- Hf3Pt2PdZnIn2 (Amm2), (010) facet, slab thickness = 19.3 Å: SevenNet-l3i5 (machine-learned potential) surface energy 1.1 J/m2
- Ti4In (Immm), (010) facet, slab thickness = 5.8 Å: LDA (remark: doubtful: it includes the strain energy of another functional's geometry) surface energy 2.1 J/m2